Computed values

Task: estimate the GGA-PBE result for SnGeSeTe (R3m) (+1.12% shear strain between [0001] and [1-100]).
Answer: total energy per atom referenced to zero strain 0.272 meV per atom and τ_shear 0.285 GPa

Q: What does PET-OMAD-S+D3(BJ) (machine-learned potential) give for Mo2SSe3 (No. 156) (-1% biaxial strain in the (0001) plane)?
A: The total energy per atom referenced to zero strain is 2.812 meV per atom and the average in-plane stress (tensile positive) is -2.561 GPa.

Task: estimate the GGA-PBE result for InAlO3 (No. 8) (+1% biaxial strain in the (010) plane).
Answer: total energy per atom referenced to zero strain 1.773 meV per atom and average in-plane stress (tensile positive) 2.719 GPa

Q: What does EAM (force field) give for Fe3CoPtNi (No. 156) (-2.25% biaxial strain in the (0001) plane, other dimensions held)?
A: The total energy per atom referenced to zero strain is 19.84 meV per atom and the average in-plane stress (tensile positive) is -13.06 GPa.

Task: estimate the GGA-PBE result for Ba3SrNb2O9 (No. 194) (-0.75% biaxial strain in the (0001) plane).
Answer: total energy per atom referenced to zero strain 1.108 meV per atom and average in-plane stress (tensile positive) -1.266 GPa

Q: What does SevenNet-l3i5 (machine-learned potential) give for RuCo2Ni2Si10 (R-3m) (-2% biaxial strain in the (0001) plane)?
A: The total energy per atom referenced to zero strain is 4.738 meV per atom and the average in-plane stress (tensile positive) is -2.651 GPa.

Q: What does Stillinger-Weber (force field) give for HgS (P63mc) (+1% uniaxial strain along [11-20])?
A: The total energy per atom referenced to zero strain is 0.529 meV per atom and the axial stress under uniaxial loading (tensile positive) is 0.671 GPa.

Task: estimate the PBE+D3(BJ) result for In3GaSe4 (No. 156) (-1.2% uniaxial strain along [1-100]).
Answer: total energy per atom referenced to zero strain 0.764 meV per atom and axial stress under uniaxial loading (tensile positive) -0.723 GPa

Q: What does DFT-LDA give for CdI2-type HfS2 (+0.75% shear strain between [1-100] and [0001])?
A: The total energy per atom referenced to zero strain is 0.043 meV per atom and the τ_shear is 0.094 GPa.

Task: estimate the DFT-LDA result for Ge5SSeTe3 (No. 8) (+3% uniaxial strain along [010], other dimensions held).
Answer: total energy per atom referenced to zero strain 7.189 meV per atom and axial stress under uniaxial loading (tensile positive) 3.147 GPa

Task: estimate the revPBE result for ZnCu2 (No. 139) (+2% biaxial strain in the (001) plane, other dimensions held) (remark: doubtful).
Answer: total energy per atom referenced to zero strain 6.727 meV per atom

Q: What does GGA-PBEsol give for cubic SrTiO3 (Pm-3m) (+1.6% uniaxial strain along [111])?
A: The total energy per atom referenced to zero strain is 2.483 meV per atom and the axial stress under uniaxial loading (tensile positive) is 4.426 GPa.

Task: estimate the MACE-MPA-0+D3(BJ) (machine-learned potential) result for Ca2SiO4 (No. 14) (-4.5% uniaxial strain along [100], other dimensions held).
Answer: total energy per atom referenced to zero strain 14.55 meV per atom and axial stress under uniaxial loading (tensile positive) -7.758 GPa

Q: What does GGA-PBEsol give for orthorhombic NbPO5 (+2% uniaxial strain along [100])?
A: The total energy per atom referenced to zero strain is 3.101 meV per atom and the axial stress under uniaxial loading (tensile positive) is 3.566 GPa.

Q: What does SCAN give for Ag4PdNiSn2 (P-4m2) (+4.5% shear strain between [001] and [110]) (remark: doubtful: it includes the strain energy of another functional's geometry)?
A: The total energy per atom referenced to zero strain is 6.006 meV per atom.

Task: estimate the vdW-DF result for SiGe (No. 25) (+2.4% biaxial strain in the (001) plane, other dimensions held).
Answer: total energy per atom referenced to zero strain 12.14 meV per atom and average in-plane stress (tensile positive) 3.302 GPa

Q: What does MACE-MPA-0 (machine-learned potential) give for Ge3Si2C3 (No. 6) (+0.8% biaxial strain in the (100) plane)?
A: The total energy per atom referenced to zero strain is 0.882 meV per atom and the average in-plane stress (tensile positive) is 1.227 GPa.

Task: estimate the MACE-MPA-0 (machine-learned potential) result for InGaZnO4 (R3m) (+2% uniaxial strain along [11-20]).
Answer: total energy per atom referenced to zero strain 2.069 meV per atom and axial stress under uniaxial loading (tensile positive) 2.705 GPa

Task: estimate the PET-OMAD-S (machine-learned potential) result for TaCo3 (No. 166) (+2.4% biaxial strain in the (0001) plane).
Answer: total energy per atom referenced to zero strain 17.99 meV per atom and average in-plane stress (tensile positive) 9.968 GPa

Task: estimate the GGA-PBE result for Au2In3Sb (No. 160) (-2.25% biaxial strain in the (0001) plane, other dimensions held) (remark: doubtful).
Answer: total energy per atom referenced to zero strain 10.84 meV per atom

Q: What does r2SCAN+D3(BJ) give for Mo2SSe2Te (No. 6) (-2% uniaxial strain along [010])?
A: The total energy per atom referenced to zero strain is 4.822 meV per atom and the axial stress under uniaxial loading (tensile positive) is -3.652 GPa.

Q: What does GGA-PBE give for SiO2 (P6422) (+4.5% biaxial strain in the (0001) plane)?
A: The total energy per atom referenced to zero strain is 24.94 meV per atom and the average in-plane stress (tensile positive) is 6.473 GPa.

Task: estimate the Stillinger-Weber (force field) result for Cd3ZnS4 (No. 8) (+1.2% uniaxial strain along [100]).
Answer: total energy per atom referenced to zero strain 1.038 meV per atom and axial stress under uniaxial loading (tensile positive) 1.192 GPa

Q: What does GGA-PBE give for ScInN2 (No. 12) (+1.6% uniaxial strain along [001], other dimensions held)?
A: The total energy per atom referenced to zero strain is 2.812 meV per atom and the axial stress under uniaxial loading (tensile positive) is 4.815 GPa.

Task: estimate the PET-OMat-S (machine-learned potential) result for Mg2SSe (No. 115) (+3.6% biaxial strain in the (001) plane, other dimensions held).
Answer: total energy per atom referenced to zero strain 19.94 meV per atom and average in-plane stress (tensile positive) 3.300 GPa

Q: What does PET-OMat-S (machine-learned potential) give for Co3NiB2 (No. 42) (-0.75% uniaxial strain along [010])?
A: The total energy per atom referenced to zero strain is 0.569 meV per atom and the axial stress under uniaxial loading (tensile positive) is -2.717 GPa.

Task: estimate the PBEsol+D3(BJ) result for wurtzite SiC (+1.5% biaxial strain in the (10-10) plane, other dimensions held).
Answer: total energy per atom referenced to zero strain 7.539 meV per atom and average in-plane stress (tensile positive) 8.460 GPa

Task: estimate the MACE-MPA-0 (machine-learned potential) result for Ga4C (No. 166) (-0.5% biaxial strain in the (0001) plane).
Answer: total energy per atom referenced to zero strain 0.186 meV per atom and average in-plane stress (tensile positive) -0.304 GPa

Q: What does GGA-PBEsol give for α-Ta2C (-1.5% biaxial strain in the (0001) plane, other dimensions held)?
A: The total energy per atom referenced to zero strain is 13.42 meV per atom and the average in-plane stress (tensile positive) is -10.69 GPa.

Task: estimate the CHGNet 0.3.0 (machine-learned potential) result for cubic BaTiO3 (Pm-3m) (+1.8% shear strain between [110] and [001]).
Answer: total energy per atom referenced to zero strain 1.234 meV per atom and τ_shear 1.687 GPa

Q: What does GGA-PBEsol give for Ca3Ag3PAs2 (No. 174) (+2.4% biaxial strain in the (0001) plane)?
A: The total energy per atom referenced to zero strain is 8.998 meV per atom and the average in-plane stress (tensile positive) is 2.895 GPa.

Task: estimate the PET-MAD-S 1.6 (machine-learned potential) result for AgInAsCl (No. 156) (+2% biaxial strain in the (0001) plane, other dimensions held).
Answer: total energy per atom referenced to zero strain 6.815 meV per atom and average in-plane stress (tensile positive) 1.862 GPa